DFT results

HSE06 run on ordered Mg0.5Zn0.5Te (space group P3m1) finished: calculated bandgap = 1.7 eV
HSE06 run on LiCaTiTaO6 (space group P21) finished: calculated bandgap = 4.8 eV
r²SCAN run on Hf4Ni3CuSn4 (space group P-43m) finished: calculated bandgap = 0.0 eV
HSE06 run on Cu2CdBS3Br (space group Pmn21) finished: calculated bandgap = 1.9 eV
r²SCAN run on ZnSc6N4 (space group I4/mmm) finished: calculated bandgap = 0.0 eV
HSE06 run on DyTaON2 (space group Pna21) (remark: 4f levels left out) finished: calculated bandgap = 2.5 eV
GW (G0W0@r2SCAN) run on MgBe2N2 (space group P-3m1) finished: calculated bandgap = 6.2 eV
an optimally tuned hybrid with spin-orbit coupling run on HgZnTe2 (space group Ibam) finished: calculated bandgap = 1.4 eV
HSE06 run on Y2ZrO5 (space group Cmcm) finished: calculated bandgap = 5.8 eV
HSE06 run on Er2HfS5 (space group C2/m) (remark: 4f levels left out) finished: calculated bandgap = 2.2 eV
HSEsol run on Cd2ZnGaSi2As5Se (space group P1) finished: calculated bandgap = 1.8 eV
HSE06 run on TlMoF4 (space group P21/c) finished: calculated bandgap = 3.7 eV